DFT (PBEsol) predicts that Ge at the coincidence interface of Rh(111) with O-terminated α-quartz SiO2(0001) (one solute atom per 0.81 nm², matched at 13:4 surface cells, rotated by 13.9°, SiO2 strained by -1.5% and -1.5%) (remark: not checked against measurements; an idealized interface, with no sites tried inside the SiO2; may depend strongly on the coverage) has a segregation energy from a substitutional site in bulk Rh (negative if bound) (most stable site) of -0.86 eV.
RPBE gives Ge at the Σ9 (221)[1-10] symmetric tilt grain boundary in fcc Rh (one solute atom per 0.87 nm²) (remark: the same calculation in r2SCAN missed its lab check) a segregation energy from a substitutional site in bulk Rh (negative if bound) (most stable site) of -0.40 eV.
r2SCAN meta-GGA predicts that Ta at the coincidence interface of Rh(111) with Ti-terminated TiN(111) (one solute atom per 1.00 nm², matched at 16:13 surface cells, rotated by 13.9°, TiN strained by -0.4% and -0.4%) (remark: not checked against measurements; an idealized interface, with no sites tried inside the TiN) has a segregation energy from a substitutional site in bulk Rh (negative if bound) (most stable site) of 0.21 eV.